polar o-phase (Pca21) Hf0.5Zr0.5O2(001) with RuAl(110) top and bottom contacts shorted together, 8 cation planes thick, ordered alloy, CsCl-type RuAl strained to fit the film, abrupt single-domain model, polarization counted from cubic fluorite, with 1/2 O removed for each outermost cation at its top interface, polarized away from the top interface, at the interface that the polarization points toward; r²SCAN+rVV10 (remark: not checked against measurements; the film reconstructed here); interfacial Zr–Al contact density (Zr in the film, Al in the electrode): 6.3 per nm²; min. contact length (film Zr to electrode Al): 2.82 angstrom; average Zr(film)–Al(electrode) bond length: 3.03 angstrom; interfacial Hf–Al contact density (Hf in the film, Al in the electrode): 6.3 per nm²; min. contact length (film Hf to electrode Al): 2.84 angstrom; average Hf(film)–Al(electrode) bond length: 3.19 angstrom